First-principles data

Formula	Space group	lab value	Functional	Result
trigonal SeTeZr	P3m1	-	r2SCAN+D4	mass per unit volume 5.71 g cm⁻³; decomposition energy ΔE_d (compound minus competing phases) 2 meV/atom; density of states at the Fermi energy 0.04 per eV per atom
hexagonal AlC2V3	P6_3/mmc	-	DFT-r2SCAN	mass per unit volume 5.19 g cm⁻³; decomposition energy ΔE_d (compound minus competing phases) 4 meV/atom; cohesive energy per atom 6.08 eV per atom; density of states at the Fermi energy 0.49 per eV per atom
monoclinic FeMn4N6Zn	C2/m	-	DFT-r2SCAN	mass per unit volume 6.43 g cm⁻³; decomposition energy ΔE_d (compound minus competing phases) 72 meV/atom; cohesive energy per atom 4.33 eV per atom; density of states at the Fermi energy 0.33 per eV per atom
orthorhombic AlAs2GaGeSi	Pmn2_1	-	DFT-r2SCAN	mass per unit volume 4.31 g cm⁻³; decomposition energy ΔE_d (compound minus competing phases) 26 meV/atom; cohesive energy per atom 3.79 eV per atom
orthorhombic CsInO2	Pbca	-	r2SCAN+rVV10	mass per unit volume 5.63 g cm⁻³; decomposition energy ΔE_d (compound minus competing phases) 16 meV/atom; cohesive energy per atom 4.01 eV per atom
LiBaYMgCd2Sb4	P21/m	-	DFT-r2SCAN	mass per unit volume 5.44 g cm⁻³; cohesive energy per atom 3.00 eV per atom
monoclinic BaCaInTe4Y	P2/m	-	DFT-r2SCAN	mass per unit volume 5.11 g cm⁻³; decomposition energy ΔE_d (compound minus competing phases) 46 meV/atom; cohesive energy per atom 4.04 eV per atom
rhombohedral F6LiU	R-3	-	r2SCAN+U	mass per unit volume 5.28 g cm⁻³; decomposition energy ΔE_d (compound minus competing phases) -66 meV/atom
tetragonal Cr4La3O16Y	P-4	-	r2SCAN+U	mass per unit volume 5.18 g cm⁻³; decomposition energy ΔE_d (compound minus competing phases) 23 meV/atom
CuMn3Se4	P-43m	-	DFT-r2SCAN	mass per unit volume 4.75 g cm⁻³; cohesive energy per atom 3.68 eV per atom; density of states at the Fermi energy 0.311 per eV per atom
monoclinic CrF6Li3	P2_1/c	-	r2SCAN+U	mass per unit volume 3.22 g cm⁻³
rhombohedral CN2Na2	R-3m	-	DFT-r2SCAN	mass per unit volume 1.84 g cm⁻³; cohesive energy per atom 4.42 eV per atom
orthorhombic N3ScZr2	Immm	-	DFT-r2SCAN	mass per unit volume 6.31 g cm⁻³; decomposition energy ΔE_d (compound minus competing phases) 2 meV/atom; cohesive energy per atom 7.01 eV per atom; density of states at the Fermi energy 0.26 per eV per atom
rhombohedral La2S2Si2Sr	R-3m	-	DFT-r2SCAN	mass per unit volume 4.70 g cm⁻³; decomposition energy ΔE_d (compound minus competing phases) -22 meV/atom; cohesive energy per atom 5.28 eV per atom; density of states at the Fermi energy 0.25 per eV per atom
rhombohedral F12S2Si	R-3	-	optB86b-vdW	mass per unit volume 2.67 g cm⁻³; decomposition energy ΔE_d (compound minus competing phases) -11 meV/atom
tetragonal Au8Hg3O16Zn	P-4m2	-	r2SCAN+rVV10	mass per unit volume 9.87 g cm⁻³; decomposition energy ΔE_d (compound minus competing phases) 164 meV/atom; cohesive energy per atom 3.11 eV per atom
tetragonal Ba4Nb3O10	I4/mmm	-	DFT-r2SCAN	mass per unit volume 6.54 g cm⁻³; decomposition energy ΔE_d (compound minus competing phases) 0 meV/atom; cohesive energy per atom 6.37 eV per atom; density of states at the Fermi energy 0.26 per eV per atom
tetragonal Al2BeCSe2	I-4m2	-	DFT-r2SCAN	mass per unit volume 3.87 g cm⁻³; decomposition energy ΔE_d (compound minus competing phases) 52 meV/atom; cohesive energy per atom 4.58 eV per atom
cubic In2IrRh	Fm-3m	-	r2SCAN+rVV10	mass per unit volume 13.27 g cm⁻³; decomposition energy ΔE_d (compound minus competing phases) 39 meV/atom; cohesive energy per atom 5.02 eV per atom; density of states at the Fermi energy 0.56 per eV per atom
ZnBe3Se4	P63mc	-	DFT-r2SCAN	mass per unit volume 4.58 g cm⁻³; decomposition energy ΔE_d (compound minus competing phases) 23 meV/atom; cohesive energy per atom 3.77 eV per atom
rhombohedral OPbRa3	R-3	-	DFT-r2SCAN	mass per unit volume 7.29 g cm⁻³; decomposition energy ΔE_d (compound minus competing phases) 269 meV/atom; cohesive energy per atom 3.14 eV per atom; density of states at the Fermi energy 0.51 per eV per atom
orthorhombic Bi4O11PbTa2Te	Pmc2_1	-	DFT-r2SCAN	mass per unit volume 9.50 g cm⁻³; decomposition energy ΔE_d (compound minus competing phases) 18 meV/atom; cohesive energy per atom 5.14 eV per atom
rhombohedral Be2N4SiW	R3m	-	DFT-r2SCAN	mass per unit volume 6.84 g cm⁻³; decomposition energy ΔE_d (compound minus competing phases) 122 meV/atom; cohesive energy per atom 5.96 eV per atom
tetragonal NbO4Ti	I4_1md	-	DFT-r2SCAN	mass per unit volume 5.07 g cm⁻³; decomposition energy ΔE_d (compound minus competing phases) 22 meV/atom; cohesive energy per atom 6.79 eV per atom; density of states at the Fermi energy 0.38 per eV per atom
Th5SnSi2	I4/mcm	-	DFT-r2SCAN	mass per unit volume 9.90 g cm⁻³; cohesive energy per atom 5.87 eV per atom; density of states at the Fermi energy 0.843 per eV per atom
monoclinic Al2InSb3	Cc	-	r2SCAN+rVV10	mass per unit volume 4.80 g cm⁻³; decomposition energy ΔE_d (compound minus competing phases) 1 meV/atom; cohesive energy per atom 3.31 eV per atom
cubic Ta7Ti	Pm-3	-	DFT-r2SCAN	mass per unit volume 14.96 g cm⁻³; cohesive energy per atom 7.53 eV per atom; density of states at the Fermi energy 1.004 per eV per atom
rhombohedral B2CrNiO6	R-3	-	r2SCAN+U	mass per unit volume 4.40 g cm⁻³
orthorhombic B2Fe5Ir	Amm2	-	DFT-r2SCAN	mass per unit volume 9.75 g cm⁻³; decomposition energy ΔE_d (compound minus competing phases) 38 meV/atom; cohesive energy per atom 5.55 eV per atom; density of states at the Fermi energy 0.47 per eV per atom
tetragonal AlP5Sc4	I4/m	-	DFT-r2SCAN	mass per unit volume 3.27 g cm⁻³; decomposition energy ΔE_d (compound minus competing phases) 132 meV/atom; cohesive energy per atom 5.03 eV per atom; density of states at the Fermi energy 0.10 per eV per atom
rock-salt SnTe	-	density = 6.45 g/cm³ (cubic), cohesive energy = 568 kJ/mol (heats of formation)	r2SCAN+rVV10	mass per unit volume 6.46 g cm⁻³; decomposition energy ΔE_d (compound minus competing phases) -39 meV/atom; cohesive energy per atom 3.27 eV per atom
D019 Fe3Sn	P6_3/mmc	-	DFT-r2SCAN	mass per unit volume 8.40 g cm⁻³; decomposition energy ΔE_d (compound minus competing phases) 68 meV/atom; cohesive energy per atom 4.23 eV per atom; density of states at the Fermi energy 0.55 per eV per atom